DFT results

[DSH] BiInO3 in R3c, Ga substituting for In, 1 in 8: computed largest spacing between adjacent energy levels near the Fermi level = 4.846 eV, computed HOMO-LUMO gap = 4.846 eV
[PET-OMAD-S+D3(BJ) (machine-learned potential)] NbVO5 in Pmn21 (remark: doubtful: the cell and its end members may not have kept one structure): mixing energy relative to V2O5 and Nb2O5 in the Pmmn structure = 19.14 meV per atom
[r2SCAN] MnNi5 in P-62m, (10-10) surface, 7.4 Å film: net magnetic moment μ = 1.26 μB/atom
[LDA] Pb4Ti2ZrSnO12 in Fmm2: average electron effective mass = 0.31 m_e
[rVV10] 1T-PtSe2, Mg substituting for Pt, dopant: Mg, 5.56% (remark: doubtful: the average over energy may be far from the value at the Fermi level itself, and can even change the other way): D(E) averaged from about 0.4 eV below to about 0.4 eV above EF = 0.253 states/eV per atom
[PBEsol+DMFT] FeTa2O6 in C2/m: largest screened d-shell local moment in the paramagnetic phase = 3.874 μ_B, largest instantaneous d-shell moment m_inst = 3.893 μ_B
[HSE06] Pt2BiTe3 in P-3m1, neutral antisite Pt on the Te sublattice, 36 atoms per supercell: D(E) averaged from about 0.4 eV below to about 0.4 eV above EF = 0.320 states/eV per atom
[PBEsol] CoPt2Ni, (100)-oriented slab, t_film ≈ 9 Å, surface ∥ parent {110}_tet: computed band gap = 0.00 eV
[PBEsol] Rb2Ga2Se3S in P1: hole eff. mass (directional harmonic avg.) = 1.199 m_e, shear modulus (VRH average) = 7.28 GPa, Hill Young's modulus EH = 18.80 GPa, highest Gamma-point phonon wavenumber of the calculated cell = 361.3 cm^-1, νH = 0.291, longitudinal wave speed cL in a polycrystal = 2.497 km s⁻¹
[OFR2] RuAsP in P2/m: computed largest spacing between adjacent energy levels near the Fermi level = 0.266 eV, computed HOMO-LUMO gap = 0.266 eV; vs measured: RuAsP (phase not stated): band gap 0.8 eV
[HSE06] CuIn2AsTe2 in I-4m2: computed band gap = 0.58 eV
[HSE06] Al7P5As2 in Cm, Cd substituting for Al (site 6 of 7), 1 of 21 replaced: computed largest spacing between adjacent energy levels near the Fermi level = 2.041 eV, computed HOMO-LUMO gap = 0.000 eV
[BEEF-vdW] Y6BiSe5 in C2/m, (010) surface, 18.4 Å film: D(E) averaged from about 0.2 eV below to about 0.2 eV above EF = 0.506 states/eV per atom
[HSE06] MgCdZn2Te4 in Cm: lattice parameter along the a axis = 7.731 angstrom, b-axis length = 4.467 angstrom, lattice parameter c = 14.90 angstrom, mass per unit volume = 5.097 g/cm3, average nearest-neighbour interatomic distance = 2.702 angstrom, average distance from Te to its 4 nearest neighbors = 2.742 angstrom
[r2SCAN] Mo3Co2PtAl2 in Pm, neutral Al vacancy defect (12-fold site), 32 atoms per supercell: D(E) averaged from about 0.4 eV below to about 0.4 eV above EF = 0.682 states/eV per atom, spin polarization P close to the Fermi level = -14.83 %, total magnetic moment per cell = 14.8 μ_B, largest local magnetic moment (spin contribution) = 1.881 μ_B
[mBEEF] CdO in Fm-3m, As substituting for O, 3.7% As: D(E) averaged from about 0.4 eV below to about 0.4 eV above EF = 0.125 states/eV per atom
[HSE06] MgZnPbMnO6 in R3: computed band gap = 2.53 eV
[HSE06] ZnInGaSe3Te in P1, neutral antisite Ga on the Te sublattice, 35 atoms per supercell: computed HOMO-LUMO gap = 0.793 eV, total magnetic moment per cell = 1 μ_B, largest local magnetic moment (spin contribution) = 0.163 μ_B
[HSEsol] TiNiSi-type MnCoGe, (010) face, 5.6 Å thick (remark: doubtful: it includes the strain energy of another functional's geometry): surface energy σ = 1.44 J/m2
[LDA] Na2LiRhH6 in Fm-3m, (110) face, 10.2 Å thick: computed minimum vertical band gap = 2.780 eV
[PBEsol] Cu3Zn in C2/m: D(E) averaged from about 0.4 eV below to about 0.4 eV above EF = 0.270 states/eV per atom
[HSE06] TaMo7 in P4/mmm, neutral Ta vacancy defect, 32-atom cell, Ta-rich growth conditions (remark: doubtful: it includes the strain energy of another functional's geometry): energy of formation = 4.81 eV
[PET-MAD-S 1.6 (machine-learned potential)] Sr2SiF8 in C2/m: E_form = -3.92 eV per atom
[rVV10] BiIn3Sb2Te9 in P1, neutral antisite Bi on the In sublattice (site 3 of 3), 30 atoms per supercell: D(E) averaged from about 0.4 eV below to about 0.4 eV above EF = 0.307 states/eV per atom
[r2SCAN] PtPd8Sn2 in Immm, (001) face, 5.9 Å thick: average nearest-neighbour interatomic distance = 2.670 angstrom, film thickness measured between the outermost atomic centers = 4.331 angstrom, closest atom–atom distance = 2.641 angstrom
[r2SCAN] BaMgPdZn in R3m, neutral native Pd interstitial, 32 atoms per supercell: D(E) averaged from about 0.4 eV below to about 0.4 eV above EF = 0.507 states/eV per atom
[BLYP] Y2C3N6 in C2/m: average electron effective mass = 0.80 m_e
[SevenNet-0 (machine-learned potential)] NpCl4 in I41/amd, (110) face, 17.4 Å thick: surface energy σ = 0.06 J/m2
[PBEsol+SOC] La6In2Sb, (10-10)-oriented slab, about 8 Å thick, orientation given in the ordered crystal's axes, with gallium in place of the outermost indium: computed band gap = 0.00 eV
[r²SCAN+D3(BJ)-ATM+SOC] PtGaGe in F-43m, neutral antisite Ge on the Ga sublattice, supercell size: 24 atoms, reference: pure elements: energy of formation = 0.43 eV
[r2SCAN] Zr4Mn in I4/m, (110) face, 11.0 Å thick: work function φ = 3.64 eV
[r2SCAN] GdPtP in P-6m2, (11-20) face, 4.1 Å thick (remark: doubtful: it includes the strain energy of another functional's geometry): surface energy σ = 1.51 J/m2